DFT results

## LuNbO4 [Cmcm]
HSE06 results
theoretical smallest direct gap: 5.840 eV

## Ga6NP5 [Pmm2]
GFN1-xTB (tight binding) results
bulk modulus B0: 71 GPa